DFT results

Formula & Symmetry & Functional & MLFF Reuss bound on the bulk modulus at T = 300 K [GPa] \\
\hline
TaRhGe & Pnma & a learned potential, Reuss's bound at 300 K, on a structure that the potential relaxed and DFT didn't & 226 \\
In3SbTe2 & P-3m1, trigonal & PET-OMAD, Reuss's bound at 300 K, on a structure that the potential relaxed and DFT didn't & 41 \\
Lu2Ni3B6 & Cmmm, orthorhombic & PET-MAD, Reuss's bound at 300 K, on a structure that the potential relaxed and DFT didn't & 157.2 \\
Be2C & Fm-3m & a learned potential, Reuss's bound at 300 K, on a structure that the potential relaxed and DFT didn't & 198 \\
Ir3In3Pb4 & Im-3m & a learned potential, Reuss's bound at 300 K, on a structure that the potential relaxed and DFT didn't & 105.8 \\
ordered ScIn0.5Al0.5 & Fm-3m, cubic & a learned potential, Reuss's bound at 300 K, on a structure that the potential relaxed and DFT didn't & 71.7 \\
CaNdAlO4 & I4mm, tetragonal & PET-OMat, Reuss's bound at 300 K (on a structure that the potential relaxed and DFT didn't) & 152 \\
Ti2AlB2 & P-6m2, hexagonal & PET-MAD, Reuss's bound at 300 K (on a structure that the potential relaxed and DFT didn't) & 125 \\
NaPdTlIn3 & Pmma, orthorhombic & a learned potential, Reuss's bound at 300 K, on a structure that the potential relaxed and DFT didn't & 45.9 \\
TbW2Si2C & P4/mmm, tetragonal & PET-OMat, Reuss's bound at 300 K, on a structure that the potential relaxed and DFT didn't & 165.5 \\
Nb2MoAl & Fm-3m & PET-OMAD, Reuss's bound at 300 K (on a structure that the potential relaxed and DFT didn't) & 165 \\
LaRu4Ir4Ga8 & I4/mmm & a learned potential, Reuss's bound at 300 K, on a structure that the potential relaxed and DFT didn't & 183.8 \\